Crystal; System; Theory; Remark; Result
V_O–N complex near the a-HfO2/a-InGaZn4O7 interface; 0.6 Å into the amorphous InGaZn4O7 from interface 1; HISS; "one site in one model; not checked against measurements"; "N binding energy at fixed charge state q = +1 (free-atom reference, positive = bound) 3.90 eV; N binding energy at fixed charge state q = 0 (free-atom reference, positive = bound) 4.90 eV"
an O vacancy with added N near the interface of amorphous SiO2 on amorphous InGaZnO4; 0.3 Å into the amorphous SiO2 from interface 1; HSE06 hybrid DFT; "one site in one model; includes a wider rearrangement of the stack; not checked against measurements"; N binding energy at fixed charge state q = +1 (free-atom reference, positive = bound) 4.62 eV
an O vacancy with added N near the interface of amorphous Al2O3 on amorphous In3GaZn2O8; 5.2 Å into the amorphous Al2O3 from interface 1; r2SCAN meta-GGA; "one site in one model; a nearby site is lower; a lower state of another sort isn't counted; a lower structure may be missing; not checked against measurements"; "energy gain on capture of a free N atom (positive if bound), Fermi level at the a-In3GaZn2O8 valence band maximum 1.71 eV; energy gain on capture of a free N atom (positive if bound), Fermi level at the centre of the a-In3GaZn2O8 gap 2.46 eV; Eb(N) at EF = EC of a-In3GaZn2O8 (vs. free N atom, Eb > 0 means bound) 3.65 eV"
V_O–N complex near the a-Al2O3/a-InGaZnO4 interface; 1.2 Å into the amorphous Al2O3 from interface 1; HISS; "one site in one model; includes a wider rearrangement of the stack; not checked against measurements"; "N binding energy at fixed charge state q = +1 (free-atom reference, positive = bound) 2.96 eV; N binding energy at fixed charge state q = 0 (free-atom reference, positive = bound) 4.97 eV"
an O vacancy with added N near the interface of amorphous Al2O3 on amorphous InGa3Zn2O8; 0.8 Å into the amorphous InGa3Zn2O8 from interface 2; HSE06 hybrid DFT; "one site in one model; not checked against measurements"; N binding energy at fixed charge state q = 0 (free-atom reference, positive = bound) 5.14 eV
V_O–N complex near the a-Al2O3/a-InGaZn4O7 interface; 6.4 Å into the amorphous InGaZn4O7 from interface 1; r2SCAN meta-GGA; "one site in one model; a lower structure may be missing; includes a wider rearrangement of the stack; not checked against measurements"; "N binding energy at fixed charge state q = +2 (free-atom reference, positive = bound) 2.54 eV; energy gain on capture of a free N atom (positive if bound), Fermi level at the a-InGaZn4O7 valence band maximum 2.96 eV"
an O vacancy with added N near the interface of amorphous HfO2 on amorphous InGa3Zn2O8; 0.7 Å into the amorphous InGa3Zn2O8 from interface 1; r2SCAN meta-GGA; "one site in one model; a nearby site is lower; a lower state of another sort isn't counted; a lower structure may be missing; includes a wider rearrangement of the stack; not checked against measurements"; "N binding energy at fixed charge state q = +2 (free-atom reference, positive = bound) 3.18 eV; energy gain on capture of a free N atom (positive if bound), Fermi level at the a-InGa3Zn2O8 valence band maximum 5.68 eV; energy gain on capture of a free N atom (positive if bound), Fermi level at the centre of the a-InGa3Zn2O8 gap 3.97 eV; Eb(N) at EF = EC of a-InGa3Zn2O8 (vs. free N atom, Eb > 0 means bound) 3.18 eV"